First-principles data

formula  space group  system  theory  result
Sc2GeTe4  C2/m, No. 12  Sn dopant on a Sc site  r2SCAN+rVV10, against HSE06's band edges  defect's donor level, below the conduction-band bottom 0.57 eV; defect's acceptor level, above the valence-band top 0.29 eV; defect's deepest level, from the nearer band edge 0.29 eV
ordered LiTa0.5Nb0.5O3  R3, No. 146  Ti dopant on a Ta site  r2SCAN, against HSE06's band edges  defect's donor level, below the conduction-band bottom 3.88 eV; defect's acceptor level, above the valence-band top 1.22 eV; defect's deepest level, from the nearer band edge 1.22 eV; peak of the defect's emission 2.83 eV; defect's classical barrier to capture 1.62 eV